| compound | system | theory | remark | result | measured |
|---|---|---|---|---|---|
| CuZn (110) coating on Al₂O₃ (112̄0) (corundum structure) | - | r²SCAN+rVV10 with HSE06 band edges | - | electron barrier height 3.36 eV | - |
| GaN–amorphous Ga₀.₇Zr₀.₃O₁.₄₁N₀.₁₆ interface | - | r²SCAN with hybrid band edges | a learned potential made the glass; this method failed a lab check: barrier for electrons | CBM of the insulator relative to the semiconductor 0.926 eV | - |
| CoSi₂(110)/Si(110) interface with La substituted for Co | 1.59×10¹⁴ atoms/cm² | r2SCAN | another sort of site lies lower; a lone dopant may differ; an idealized interface; this method failed its lab check | n-type SBH 0.26 eV; p-type SBH 0.52 eV | - |
| monolayer PtSe2 on MoSi2(110) | - | r²SCAN+rVV10 with HSE06 band edges | this method failed a lab check: a barrier's change between two contacts, against spectra | electron barrier height 0.834 eV; hole barrier height 0.908 eV | - |
| Hf in contact with ZnS (110) | - | r²SCAN with HSE06 band edges | this method failed a lab check: a barrier's change between two contacts on one III–V crystal; this method failed a lab check: a barrier's change between two nitrides or other such compounds on Si or Ge | electron barrier height 0.85 eV; hole barrier height 2.50 eV | - |
| GaN–amorphous Sc₀.₆Ti₀.₄O₁.₂₄N₀.₃₁ interface | - | r²SCAN with hybrid band edges | a learned potential made the glass; this method failed a lab check: barrier for electrons | CBM of the insulator relative to the semiconductor 0.735 eV | - |
| CuAu(101) on SrO-ended SrTiO3(001) (cubic perovskite structure) | - | r²SCAN+rVV10 with HSE06 band edges | - | electron barrier height 1.55 eV | - |
| PtSi on Si(001), with segregated B | - | r²SCAN with HSE06 band edges | this method failed its lab check | electron barrier height 0.89 eV; hole barrier height 0.22 eV | - |
| ErGa3 on c-BN(110) | - | r²SCAN with HSE06 band edges | this method failed its lab check; 4f levels left out | electron barrier height 2.41 eV; hole barrier height 3.37 eV | - |
| Ta5As4 on AlSb(001) | - | r²SCAN with HSE06 band edges | this method failed its lab check | electron barrier height 0.96 eV; hole barrier height 0.61 eV | - |
| WB₂ in contact with GaN (0001̄) | - | r²SCAN with HSE06 band edges | this method failed its lab check | electron barrier height -0.04 eV; hole barrier height 3.19 eV | - |
| Be in contact with Ga₂AsP (110) | - | r²SCAN with HSE06 band edges | this method failed a lab check: a barrier's change between two contacts on one III–V crystal; this method failed a lab check: a barrier's change between two nitrides or other such compounds on Si or Ge | electron barrier height 1.01 eV; hole barrier height 0.80 eV | - |
| NiB in contact with AlN (101̄0) | - | r²SCAN with HSE06 band edges | this method failed its lab check | electron barrier height 2.62 eV; hole barrier height 2.98 eV | - |
| LiGa (111) on BaMg₂Bi₂ (0001) | - | r²SCAN+rVV10 with HSE06 band edges | this method failed a lab check: a barrier's change between two metals on one substrate | electron barrier height 0.24 eV | - |
| TaC (100) on Ca₄Bi₂O (001) | - | r²SCAN+rVV10 with HSE06 band edges | this method failed a lab check: a barrier's change between two metals on one substrate | electron barrier height 0.68 eV; hole barrier height 0.24 eV | - |
| LaOs₂ in contact with ZnO (101̄0) | - | r²SCAN with HSE06 band edges | this method failed its lab check | electron barrier height -0.11 eV; hole barrier height 2.61 eV | - |
| Os in contact with β-Ga₂O₃ (001) | - | r²SCAN with HSE06 band edges | this method failed its lab check | electron barrier height 1.22 eV; hole barrier height 2.97 eV | - |
| LaS (100) on GaP (110) | - | r²SCAN+rVV10 with HSE06 band edges | this method failed a lab check: a barrier's change between two metals on one substrate | electron barrier height 1.70 eV; hole barrier height 0.51 eV | - |
| YPt₂ (100) on CaO (100) | - | r²SCAN+rVV10 with HSE06 band edges | this method failed a lab check: a barrier's change between two metals on one substrate | electron barrier height 2.05 eV; hole barrier height 3.27 eV | - |
| P-62m Pd2Si(11-21) on R-3c LaAlO3(0001) | - | r²SCAN+rVV10 with HSE06 band edges | this method failed a lab check: a barrier's change between two metals on one substrate | electron barrier height 0.99 eV; hole barrier height 4.25 eV | - |
| TiAl3 on Si(001) | - | r²SCAN with HSE06 band edges | this method failed its lab check | electron barrier height 0.19 eV; hole barrier height 0.93 eV | - |
| TaSi₂ in contact with H-terminated diamond (100) | - | r²SCAN with HSE06 band edges | this method failed its lab check | electron barrier height 4.96 eV; hole barrier height 0.34 eV | - |
| Au in contact with BeTe (110) | - | r²SCAN with HSE06 band edges | this method failed a lab check: a barrier's change between two contacts on one III–V crystal; this method failed a lab check: a barrier's change between two nitrides or other such compounds on Si or Ge | electron barrier height 1.67 eV; hole barrier height 0.74 eV | - |
| Mg (0001) on CaGa₄O₇ (100) | - | r²SCAN+rVV10 with HSE06 band edges | this method failed a lab check: a barrier's change between two metals on one substrate | electron barrier height 0.02 eV; hole barrier height 4.46 eV | - |
| Pd₅B₂ (100) on SnWO₄ (010) | - | r²SCAN+rVV10 with HSE06 band edges | this method failed a lab check: a barrier's change between two metals on one substrate | electron barrier height 0.17 eV; hole barrier height 1.61 eV | - |
| C2/m Ta2Te3(20-1) on P42/mnm MgH2(101) | - | r²SCAN+rVV10 with HSE06 band edges | this method failed a lab check: a barrier's change between two metals on one substrate | electron barrier height 3.04 eV; hole barrier height 1.84 eV | - |
| Pb (001) coating on HfO₂ (101) (tetragonal zirconia structure) | - | r²SCAN+rVV10 with HSE06 band edges | - | electron barrier height 2.16 eV | - |
| Y in contact with InP (100) | - | r²SCAN with HSE06 band edges | this method failed a lab check: a barrier's change between two contacts on one III–V crystal; this method failed a lab check: a barrier's change between two nitrides or other such compounds on Si or Ge | electron barrier height -0.06 eV; hole barrier height 1.40 eV | - |
| WP₂ in contact with Si (110) | - | r²SCAN with HSE06 band edges | this method failed its lab check | electron barrier height 0.52 eV; hole barrier height 0.60 eV | - |
| P63/mmc Zr(10-10) on P63/mmc YSF(0001) | - | r²SCAN+rVV10 with HSE06 band edges | this method failed a lab check: a barrier's change between two metals on one substrate | electron barrier height 0.50 eV; hole barrier height 3.04 eV | - |
| Co in contact with AlN (0001) | - | r²SCAN with HSE06 band edges | this method failed its lab check | electron barrier height 2.90 eV; hole barrier height 2.71 eV | - |
| W (110) coating on Al₂O₃ (112̄0) (corundum structure) | - | r²SCAN+rVV10 with HSE06 band edges | - | electron barrier height 2.99 eV | W on Al2O3: Schottky barrier for electrons = 3.9 eV (film, STM hot-electron injection) |